Calculated properties

Fe2Pt7 (space group #69)
functional: DFT-PBEsol
electronic density of states near the Fermi level (within about 0.2 eV): 0.820 states/eV per atom
spin polarization near the Fermi level: -14.27 %
modulus of rigidity (Hill average): 99.68 GPa
E_VRH: 265.1 GPa
max. atomic spin moment m_s: 3.135 Bohr magnetons
Poisson's ratio (Voigt–Reuss–Hill average): 0.330

MgV2O5 (space group #63)
functional: SevenNet-l3i5 (machine-learned potential)
average volume per atom: 13.3 Å³/atom

Co2AgCuAl6 (space group P3m1)
functional: r2SCAN-L
average volume per atom: 14.7 Å³/atom

FeSnAl (space group #107)
functional: MGGAC
total magnetic moment per atom: 0.33 Bohr magnetons per atom

molybdenum diselenide (space group #187)
functional: r2SCAN+D3(BJ)
hole effective mass (harmonic mean over directions): 1.192 m0
median optical excitation energy: 3.864 eV
experiment: MoSe2 (phase not stated): hole mass 0.75 m_e (monolayer, spin-resolved, heavier of two spin-split valence bands)

Sn5STe4 (space group #160), (11-20) biaxial strain, ε = +2%
functional: SevenNet-l3i5 (machine-learned potential)
elastic strain energy: 5.058 meV/atom
⟨σ_∥⟩ (tension positive): 1.153 GPa

MgV2S4 (space group #227)
functional: DFT-PBEsol
E_f: -1.01 eV atom⁻¹

TlSeO2F (space group #11)
functional: DFT-PBEsol
remark: doubtful
electron effective mass m*: 0.81 m0

CH3N3O2S (space group #2)
functional: HSE06+D3
remark: doubtful
hole effective mass (harmonic mean over directions): 4.121 m0

LaPdAs (space group #109)
functional: DFT-r2SCAN
E_f: -1.36 eV atom⁻¹

Ti3NbMo4 (space group #123)
functional: DFT (LDA)
electronic density of states near the Fermi level (within about 0.2 eV): 1.405 states/eV per atom

NbP2 (space group C2/m), -3% biaxial strain in the (010) plane
functional: DFT-PBEsol
elastic strain energy: 37.32 meV/atom
⟨σ_∥⟩ (tension positive): -12.92 GPa

Ni7Cd (space group #225)
functional: DFT-r2SCAN
remark: doubtful
total magnetic moment per atom: 0.54 Bohr magnetons per atom

NaClF (space group #139), (110) biaxial strain, ε = -0.8%
functional: DFT-HSE06
strain perpendicular to the (110) plane: 0.668 %

HfTi3O8 (space group Cm), +2% biaxial strain in the (001) plane, other dimensions held
functional: DFT-r2SCAN
calculated bandgap energy: 2.67 eV

BaSr2CaMg4Co4Ge8 (space group #139)
functional: HSEsol
electronic density of states near the Fermi level (within about 0.4 eV): 0.406 states/eV per atom